Simulation summary

Calculations on tetragonal ordered Hf0.75Zr0.25O2 (I-42m, no. 121) with DFT (r2SCAN) yield a square root of the c-axis mean-square displacement (MSD) of Hf at 298 K of 0.069 Å, a r.m.s. amplitude of thermal vibration of Hf transverse to the c-axis at T = 298 K of 0.066 Å, a square root of the c-axis mean-square displacement (MSD) of Zr at 298 K of 0.067 Å, a r.m.s. amplitude of thermal vibration of Zr transverse to the c-axis at T = 298 K of 0.066 Å, a square root of the c-axis mean-square displacement (MSD) of O at 298 K of 0.074 Å and a r.m.s. amplitude of thermal vibration of O transverse to the c-axis at T = 298 K of 0.089 Å.
With r²SCAN+rVV10, we obtain for triclinic Bi2CuF12 (bismuth copper fluoride) (P-1, no. 2) a F rms displacement from equilibrium along a, ⟨u_a²⟩^(1/2), at 298 K of 0.140 Å, an rms displacement u_rms of F along [010] at T = 298 K of 0.135 Å and a square root of the c-axis mean-square displacement (MSD) of F at 298 K of 0.138 Å.
With DFT (r2SCAN), we obtain for rhombohedral calcium titanium phosphate (R-3, no. 148) a square root of the c-axis mean-square displacement (MSD) of Ca at 298 K of 0.070 Å, a r.m.s. amplitude of thermal vibration of Ca transverse to the c-axis at T = 298 K of 0.160 Å, a square root of the c-axis mean-square displacement (MSD) of Ti at 298 K of 0.064 Å, a r.m.s. amplitude of thermal vibration of Ti transverse to the c-axis at T = 298 K of 0.069 Å, a square root of the c-axis mean-square displacement (MSD) of P at 298 K of 0.072 Å and a r.m.s. amplitude of thermal vibration of P transverse to the c-axis at T = 298 K of 0.067 Å.
With DFT (r2SCAN), we obtain for apatite-type Sr10(PO4)6S a square root of the c-axis mean-square displacement (MSD) of Sr at 298 K of 0.082 Å, a r.m.s. amplitude of thermal vibration of Sr transverse to the c-axis at T = 298 K of 0.098 Å, a square root of the c-axis mean-square displacement (MSD) of P at 298 K of 0.076 Å, a r.m.s. amplitude of thermal vibration of P transverse to the c-axis at T = 298 K of 0.079 Å, a square root of the c-axis mean-square displacement (MSD) of O at 298 K of 0.110 Å and a r.m.s. amplitude of thermal vibration of O transverse to the c-axis at T = 298 K of 0.119 Å.
With DFT (r2SCAN), we obtain for monoclinic Mg3PtO2(BO3)2 (C2/m, no. 12) a B rms displacement from equilibrium along a, ⟨u_a²⟩^(1/2), at 298 K of 0.065 Å, an rms displacement u_rms of B along [010] at T = 298 K of 0.071 Å, a square root of the c-axis mean-square displacement (MSD) of B at 298 K of 0.061 Å, an O rms displacement from equilibrium along a, ⟨u_a²⟩^(1/2), at 298 K of 0.069 Å, an rms displacement u_rms of O along [010] at T = 298 K of 0.079 Å and a square root of the c-axis mean-square displacement (MSD) of O at 298 K of 0.065 Å.
With DFT (r2SCAN), we obtain for orthorhombic Li2PdP2O7 (Imma, no. 74) a P rms displacement from equilibrium along a, ⟨u_a²⟩^(1/2), at 298 K of 0.106 Å, an rms displacement u_rms of P along [010] at T = 298 K of 0.078 Å, a square root of the c-axis mean-square displacement (MSD) of P at 298 K of 0.103 Å, an O rms displacement from equilibrium along a, ⟨u_a²⟩^(1/2), at 298 K of 0.123 Å, an rms displacement u_rms of O along [010] at T = 298 K of 0.093 Å and a square root of the c-axis mean-square displacement (MSD) of O at 298 K of 0.121 Å.
With DFT (r2SCAN), we obtain for rhombohedral CaGeF (R-3m, no. 166) a square root of the c-axis mean-square displacement (MSD) of Ca at 298 K of 0.097 Å, a r.m.s. amplitude of thermal vibration of Ca transverse to the c-axis at T = 298 K of 0.095 Å, a square root of the c-axis mean-square displacement (MSD) of Ge at 298 K of 0.089 Å, a r.m.s. amplitude of thermal vibration of Ge transverse to the c-axis at T = 298 K of 0.084 Å, a square root of the c-axis mean-square displacement (MSD) of F at 298 K of 0.098 Å and a r.m.s. amplitude of thermal vibration of F transverse to the c-axis at T = 298 K of 0.110 Å.
With r²SCAN+rVV10, we obtain for monoclinic NbS2Cl2 (C2/m, no. 12) a Nb rms displacement from equilibrium along a, ⟨u_a²⟩^(1/2), at 298 K of 0.082 Å, an rms displacement u_rms of Nb along [010] at T = 298 K of 0.073 Å, a square root of the c-axis mean-square displacement (MSD) of Nb at 298 K of 0.103 Å, a S rms displacement from equilibrium along a, ⟨u_a²⟩^(1/2), at 298 K of 0.107 Å, an rms displacement u_rms of S along [010] at T = 298 K of 0.101 Å and a square root of the c-axis mean-square displacement (MSD) of S at 298 K of 0.125 Å.
Calculations on orthorhombic Rb2Mn3Se4 (rubidium manganese selenide) (Ibam, no. 72) with r²SCAN+rVV10 yield a Rb rms displacement from equilibrium along a, ⟨u_a²⟩^(1/2), at 298 K of 0.151 Å, an rms displacement u_rms of Rb along [010] at T = 298 K of 0.144 Å, a square root of the c-axis mean-square displacement (MSD) of Rb at 298 K of 0.148 Å, a Mn rms displacement from equilibrium along a, ⟨u_a²⟩^(1/2), at 298 K of 0.114 Å, an rms displacement u_rms of Mn along [010] at T = 298 K of 0.117 Å and a square root of the c-axis mean-square displacement (MSD) of Mn at 298 K of 0.123 Å.
Calculations on orthorhombic Y2BiIrO8 (yttrium bismuth iridium oxide) (Cmmm, no. 65) with DFT (r2SCAN) yield an Y rms displacement from equilibrium along a, ⟨u_a²⟩^(1/2), at 298 K of 0.082 Å, an rms displacement u_rms of Y along [010] at T = 298 K of 0.074 Å, a square root of the c-axis mean-square displacement (MSD) of Y at 298 K of 0.058 Å, a Bi rms displacement from equilibrium along a, ⟨u_a²⟩^(1/2), at 298 K of 0.061 Å, an rms displacement u_rms of Bi along [010] at T = 298 K of 0.078 Å and a square root of the c-axis mean-square displacement (MSD) of Bi at 298 K of 0.056 Å.
Calculations on monoclinic LaPN2 (C2/c, no. 15) with DFT (r2SCAN) yield a La rms displacement from equilibrium along a, ⟨u_a²⟩^(1/2), at 298 K of 0.084 Å, an rms displacement u_rms of La along [010] at T = 298 K of 0.085 Å, a square root of the c-axis mean-square displacement (MSD) of La at 298 K of 0.075 Å, a P rms displacement from equilibrium along a, ⟨u_a²⟩^(1/2), at 298 K of 0.095 Å, an rms displacement u_rms of P along [010] at T = 298 K of 0.087 Å and a square root of the c-axis mean-square displacement (MSD) of P at 298 K of 0.108 Å.
Calculations on MgHgSn2As4 (I-4) with r²SCAN+rVV10 yield a square root of the c-axis mean-square displacement (MSD) of As at 298 K of 0.115 Å and a r.m.s. amplitude of thermal vibration of As transverse to the c-axis at T = 298 K of 0.111 Å.
Calculations on monoclinic Sr5Si2N6 (C2/c, no. 15) with DFT (r2SCAN) yield a Sr rms displacement from equilibrium along a, ⟨u_a²⟩^(1/2), at 298 K of 0.100 Å, an rms displacement u_rms of Sr along [010] at T = 298 K of 0.094 Å, a square root of the c-axis mean-square displacement (MSD) of Sr at 298 K of 0.094 Å, a Si rms displacement from equilibrium along a, ⟨u_a²⟩^(1/2), at 298 K of 0.068 Å, an rms displacement u_rms of Si along [010] at T = 298 K of 0.074 Å and a square root of the c-axis mean-square displacement (MSD) of Si at 298 K of 0.065 Å.
Calculations on tetragonal SmZn12 intermetallic (I4/mmm, no. 139) with DFT (r2SCAN) yield a square root of the c-axis mean-square displacement (MSD) of Sm at 298 K of 0.079 Å, a r.m.s. amplitude of thermal vibration of Sm transverse to the c-axis at T = 298 K of 0.069 Å, a square root of the c-axis mean-square displacement (MSD) of Zn at 298 K of 0.117 Å and a r.m.s. amplitude of thermal vibration of Zn transverse to the c-axis at T = 298 K of 0.096 Å.
With DFT (r2SCAN), we obtain for monoclinic Na2Dy2B2TeO10 (P21/c, no. 14) an O rms displacement from equilibrium along a, ⟨u_a²⟩^(1/2), at 298 K of 0.086 Å, an rms displacement u_rms of O along [010] at T = 298 K of 0.091 Å and a square root of the c-axis mean-square displacement (MSD) of O at 298 K of 0.085 Å.
Calculations on Ag2GeO3 (P212121) with DFT (r2SCAN) yield an O rms displacement from equilibrium along a, ⟨u_a²⟩^(1/2), at 298 K of 0.122 Å, an rms displacement u_rms of O along [010] at T = 298 K of 0.119 Å and a square root of the c-axis mean-square displacement (MSD) of O at 298 K of 0.115 Å.
Calculations on mullite-type LaMn2O5 with r²SCAN+U yield a La rms displacement from equilibrium along a, ⟨u_a²⟩^(1/2), at 298 K of 0.064 Å, an rms displacement u_rms of La along [010] at T = 298 K of 0.058 Å, a square root of the c-axis mean-square displacement (MSD) of La at 298 K of 0.070 Å, a Mn rms displacement from equilibrium along a, ⟨u_a²⟩^(1/2), at 298 K of 0.068 Å, an rms displacement u_rms of Mn along [010] at T = 298 K of 0.057 Å and a square root of the c-axis mean-square displacement (MSD) of Mn at 298 K of 0.055 Å.
Calculations on hexagonal Y3CuGeSe7 (P63, no. 173) with DFT (r2SCAN) yield a square root of the c-axis mean-square displacement (MSD) of Y at 298 K of 0.114 Å, a r.m.s. amplitude of thermal vibration of Y transverse to the c-axis at T = 298 K of 0.097 Å, a square root of the c-axis mean-square displacement (MSD) of Cu at 298 K of 0.175 Å, a r.m.s. amplitude of thermal vibration of Cu transverse to the c-axis at T = 298 K of 0.100 Å, a square root of the c-axis mean-square displacement (MSD) of Ge at 298 K of 0.082 Å and a r.m.s. amplitude of thermal vibration of Ge transverse to the c-axis at T = 298 K of 0.093 Å.
Calculations on orthorhombic SrPdIn intermetallic (Pnma, no. 62) with DFT (r2SCAN) yield a Sr rms displacement from equilibrium along a, ⟨u_a²⟩^(1/2), at 298 K of 0.108 Å, an rms displacement u_rms of Sr along [010] at T = 298 K of 0.111 Å, a square root of the c-axis mean-square displacement (MSD) of Sr at 298 K of 0.105 Å, a Pd rms displacement from equilibrium along a, ⟨u_a²⟩^(1/2), at 298 K of 0.111 Å, an rms displacement u_rms of Pd along [010] at T = 298 K of 0.110 Å and a square root of the c-axis mean-square displacement (MSD) of Pd at 298 K of 0.115 Å.
Calculations on SrCa(O2)2 (C2) with DFT (r2SCAN) yield an O rms displacement from equilibrium along a, ⟨u_a²⟩^(1/2), at 298 K of 0.098 Å, an rms displacement u_rms of O along [010] at T = 298 K of 0.098 Å and a square root of the c-axis mean-square displacement (MSD) of O at 298 K of 0.090 Å.
Calculations on orthorhombic Rb2CoS2 (rubidium cobalt sulfide) (Ibam, no. 72) with r²SCAN+rVV10 yield a Rb rms displacement from equilibrium along a, ⟨u_a²⟩^(1/2), at 298 K of 0.150 Å, an rms displacement u_rms of Rb along [010] at T = 298 K of 0.155 Å, a square root of the c-axis mean-square displacement (MSD) of Rb at 298 K of 0.144 Å, a Co rms displacement from equilibrium along a, ⟨u_a²⟩^(1/2), at 298 K of 0.123 Å, an rms displacement u_rms of Co along [010] at T = 298 K of 0.132 Å and a square root of the c-axis mean-square displacement (MSD) of Co at 298 K of 0.116 Å.
With r²SCAN+rVV10, we obtain for haydeeite (Cu3Mg(OH)6Cl2) a square root of the c-axis mean-square displacement (MSD) of Cu at 298 K of 0.117 Å, a r.m.s. amplitude of thermal vibration of Cu transverse to the c-axis at T = 298 K of 0.083 Å, a square root of the c-axis mean-square displacement (MSD) of Mg at 298 K of 0.115 Å, a r.m.s. amplitude of thermal vibration of Mg transverse to the c-axis at T = 298 K of 0.081 Å, a square root of the c-axis mean-square displacement (MSD) of O at 298 K of 0.103 Å and a r.m.s. amplitude of thermal vibration of O transverse to the c-axis at T = 298 K of 0.090 Å.
With DFT (r2SCAN), we obtain for tetragonal LaZnPO (P4/nmm, no. 129) a square root of the c-axis mean-square displacement (MSD) of O at 298 K of 0.095 Å and a r.m.s. amplitude of thermal vibration of O transverse to the c-axis at T = 298 K of 0.077 Å.
With DFT (r2SCAN), we obtain for orthorhombic HfCrSi (hafnium chromium silicide) (Pnma, no. 62) a Si rms displacement from equilibrium along a, ⟨u_a²⟩^(1/2), at 298 K of 0.064 Å, an rms displacement u_rms of Si along [010] at T = 298 K of 0.065 Å and a square root of the c-axis mean-square displacement (MSD) of Si at 298 K of 0.073 Å.